Computed values

With r2SCAN meta-GGA, we obtain for Zr2RuPdP2 [P21/m] a density ρ of 8.02 g/cm^3, an energy above the convex hull of competing phases of -39 meV per atom, a cohesive energy of 5.99 eV/atom and a DOS at EF of 0.14 per eV per atom. With r2SCAN+rVV10, we obtain for the (121) facet of LiPaO3 [Immm] a specific surface energy of 0.8 J m⁻². Calculations on ThTe2 [Pnma] with r2SCAN+rVV10 yield a density ρ of 8.56 g/cm^3, an energy above the convex hull of competing phases of -44 meV per atom and a cohesive energy of 5.24 eV/atom. With rev-vdW-DF2, we obtain for Zr2BI2 [R-3m] a magnetic moment of 0.0 μB per atom. With r2SCAN+rVV10, we obtain for Tl2Cu9Se6 [P4/mmm] a density ρ of 7.80 g/cm^3, an energy above the convex hull of competing phases of 50 meV per atom, a cohesive energy of 3.60 eV/atom and a DOS at EF of 0.32 per eV per atom. Calculations on Ga-doped Si (10^19.1 cm⁻³) grown at 950 °C with HSE (25% exact exchange in Si, 33% in Ge) defect energies in mass action yield a log10 of the free hole concentration p in cm⁻³ of 19.04. Calculations on tetragonal Ba2YTaO6 with DFT (PBEsol) yield a density ρ of 7.19 g/cm^3. Calculations on fluorine on the Si(111) surface strained by +1.2% with DFT (PBEsol) (remark: counted from the hydrogen-terminated face) yield a change in surface stress (Δf) of -0.354 N/m. Calculations on NaSrTbCl6 [P3] with r2SCAN meta-GGA (remark: 4f moments left out) yield a magnetic moment of 0.0 μB per atom. With our DFT code (r2SCAN), we obtain for GaAs, doped with 10^19.21 cm⁻³ Zn, grown at 950 °C with anion share 0.45 and 10^−1 bar of hydrogen, annealed at 550 °C a log10 of the free hole concentration p in cm⁻³ of 19.21, a thermal ionisation energy of the acceptor of 0.0222 eV, a common logarithm of the compensating charge per cubic centimetre of 13.23 and a chemical potential excess over saturation of -0.827 eV. Calculations on ordered Zr0.5Ti0.5N [R-3m] with r2SCAN meta-GGA yield a magnetic moment of 0.0 μB per atom. Calculations on TlCu3Se2 [C2/m] with r2SCAN+rVV10 yield a volume per atom of 19 Å³ per atom. Calculations on WS2 with 10^18.7 niobium dopant atoms per cubic centimetre, synthesized at 900 °C with the anion share set to 0.65 with VASP (PBEsol) (remark: an upper limit) yield a common logarithm of the compensating charge per cubic centimetre of 12. Calculations on SrIr2Ge2 [I4/mmm] with r2SCAN+rVV10 yield a magnetic moment of 0.0 μB per atom. With r2SCAN meta-GGA, we obtain for Rb2ScInO4 [P-3m1] an enthalpy of formation of -2.3 eV/atom. Calculations on the CH2-bridged dimer Cl-Si(O)(O)-CH2-Si-F (strain = −1%) with DFT (PBE) yield an energy cost of strain and steric crowding of 0.92 eV per dimer and an ionization energy of 5.07 eV.